## Li-Si codoped zincblende GaN with 4.17% and 8.33% of the cations replaced, respectively, zero stress, one Ga42Si4Li2N48 special quasirandom structure (SQS)
HSE06 on r2SCAN+rVV10 geometries results
remark: not checked against measurements
VBM relative to wurtzite, aligned at the anions: 0.06 eV
ΔEc relative to wurtzite (anion-aligned): -0.21 eV